Simulation summary

compound, space group, system, functional, result
NiSi, P4/mmm, -, DFT (PBEsol), average DOS within approximately ±0.2 eV of the Fermi level 0.384 states/eV per atom
InBN2, R3, on the lattice of ScBN2, DFT (PBEsol), average nearest-neighbor distance 1.603 Å; avg. 1NN shell distance (In site) 2.230 Å
Ba3WO6, Fm-3m, -, DFT (PBE), calculated bandgap energy 2.74 eV
ordered OsGe0.25Si0.75, R3, "+3% biaxial strain in the (11-20) plane, other dimensions held", MACE-MPA-0 (machine-learned potential), strain energy per atom 28.16 meV per atom; mean in-plane normal stress in the tension-positive convention 10.78 GPa